Simulation summary

When the fluorite-type NiSi$_2$(111)/cubic Si(111) interface is calculated with r²SCAN+rVV10 with HSE06 band edges (remark: this method failed a lab check: a barrier's change between two metals on one substrate), the Schottky barrier height for electrons is 0.58 eV and the Schottky barrier height for holes is 0.53 eV. In experiments on NiSi2 on Si, the Schottky barrier for electrons is 0.64 eV (n-type Si, type A interface) and the Schottky barrier for holes is 0.45 eV (film, (100) face, p-type, epitaxial, 7-fold {111}A interface).
We ran r2SCAN on Mn replacing Ga or In at the interface of In$_{0.25}$Ga$_{0.75}$N grown on GaN(0001) (2.85×10¹⁴ per cm²) (remark: a nearly equal site gives another shift) and found that its ΔE (substituting for Ga in bulk In$_{0.25}$Ga$_{0.75}$N, relative to the main interface site) is -0.04 eV.
We ran dielectric-dependent PBE0 on the GaAs/a-Al$_{0.6}$Si$_{0.4}$O$_{1.7}$ interface (remark: a learned potential made the glass; this method failed its lab check) and found that its calculated insulator bandgap E$_g$ is 8.140 eV.
When a crystalline MoZrC$_2$ electrode on a-Al$_2$O$_3$ is calculated with r2SCAN (remark: a learned potential made the glass), the work function Φ of the detached electrode is 3.441 eV and the work per unit area to separate the interface without relaxation is 1.492 J/m2.
When P-1 HfZrO4(001) [baddeleyite (001)] on R-3m Sb2Te3(0001) is calculated with r²SCAN+rVV10, the work of separation (WoS) is 0.35 J/m2, the shortest nearest-neighbor distance across the interface is 3.02 angstrom and the interface dipole barrier is 0.33 eV.
We ran r²SCAN+rVV10 with HSE06 band edges on the monoclinic MoO$_2$(10$\bar{1}$)/tetragonal AlInP$_2$(100) [zincblende (110)] interface (remark: this method failed a lab check: a barrier's change between two metals on one substrate) and found that its Schottky barrier height for electrons is 1.28 eV and its Schottky barrier height for holes is 0.90 eV.
When hexagonal BeO(10$\bar{1}$0) grown on orthorhombic PdF$_4$(010) is calculated with r²SCAN+rVV10 with HSE06 band edges, the band offset VBM(film) − VBM(substrate) is 0.42 eV and the band offset CBM(film) − CBM(substrate) is 7.06 eV.
When P4/mmm MnPt(110) on R3m Sb2TeSe2(0001) is calculated with r²SCAN+rVV10, the shortest nearest-neighbor distance across the interface is 2.62 angstrom.